First-principles data

| Formula | Space group | Method | Resistivity times mean free path, ρλ (in the basal plane) [10⁻¹⁶ Ω m²] | Resistivity times mean free path, ρλ (along c) [10⁻¹⁶ Ω m²] |
|---|---|---|---|---|
| hexagonal HfBe₂ | P6/mmm | DFT (PBEsol) | 11.05 | 6.820 |